CmAs (Fm-3m)
functional: r2SCAN+rVV10
site moments (Cm): 6.80 μB
site moments (As): -0.12 μB

Ca3LaSb3 (P213)
functional: r2SCAN+rVV10
nearest neighbours (Ca–Sb): 3.15 Å
nearest neighbours (La–Sb): 3.18 Å

Ti3Zn (I4/mmm)
functional: r2SCAN meta-GGA
reflectance (450 nm): 53 %
reflectance (550 nm): 58 %
reflectance (633 nm): 60 %
reflectance (650 nm): 59 %

RbSnSbTe3 (P21/m)
functional: r2SCAN+rVV10
field gradient Vzz (Sb): -2.50 ×10²¹ V/m²
field gradient's asymmetry (Sb): 0.67
quadrupole coupling size (Sb): 32.8 MHz
highest NQR line (Sb): 9.17 MHz

C18H12CrN3O2 (P-1)
functional: r2SCAN+rVV10
nearest neighbours (H–C): 1.08 Å
nearest neighbours (C–O): 1.32 Å
nearest neighbours (N–C): 1.32 Å
nearest neighbours (C–C): 1.38 Å
nearest neighbours (N–Cr): 1.53 Å

Li3NpHf2S6 (C2/m)
functional: HSE06 hybrid DFT
computed band gap: 0.0 eV

Ti8Nb2Rh (C2/m)
functional: r2SCAN meta-GGA
mean Bader charge (Ti): 0.62 e
mean Bader charge (Nb): -1.15 e
mean Bader charge (Rh): -2.67 e

Y3AuO6 (P-1)
functional: r2SCAN shifted to the HSE06 gap
refractive index at long wavelengths: 2.09
electronic permittivity: 4.36
refractive index at 589 nm: 2.14
birefringence at long wavelengths: 0.266
birefringence at 589 nm: 0.313
Abbe number: 26

NdSbTe (P4/nmm)
functional: r2SCAN+rVV10
absorption of a small sphere in water (400 to 700 nm): 14 μm²/μm³
absorption of a small sphere in water (700 to 1350 nm): 7.8 μm²/μm³

NaCoPaO4 (Imma)
functional: r2SCAN+U
energy above hull: 95 meV/atom
density: 6.33 g/cm³
formation energy with spin-orbit coupling: -2.705 eV/atom

Ti3CTe3 (P21/m)
functional: r2SCAN+rVV10
reflectance (450 nm): 40 %
reflectance (550 nm): 40 %
reflectance (633 nm): 44 %
reflectance (650 nm): 44 %

CaBi2InO6 (R3)
functional: r2SCAN meta-GGA
electron density of states mass: 2.3 m_e
effective density of conduction states at 300 K: 8.6e+19 per cm³
distance to the next conduction band of its spin: 3.21 eV
distance to the conduction bottom of the other spin: 3.09 eV
hole mass: 3.7 m_e
hole density of states mass: 2.7 m_e

C4H11AuBIN2 (P-1)
functional: r2SCAN+rVV10
nearest neighbours (H–C): 1.09 Å
nearest neighbours (N–C): 1.16 Å
nearest neighbours (H–B): 1.21 Å
nearest neighbours (Au–C): 1.97 Å
nearest neighbours (Au–I): 2.58 Å

Rb2SrCeBr8 (P2/m)
functional: r2SCAN+rVV10
energy above hull: 104 meV/atom
cohesive energy: 3.60 eV/atom
density: 3.61 g/cm³

LiCm2HO3 (Immm)
functional: r2SCAN meta-GGA
formation energy: -2.6 eV per atom

BaNdMn2O5 (P4/mmm)
functional: r2SCAN+U
mean Bader basin volume (Ba): 22.4 Å³
mean Bader basin volume (Nd): 15.6 Å³
mean Bader basin volume (Mn): 9.7 Å³
mean Bader basin volume (O): 13.0 Å³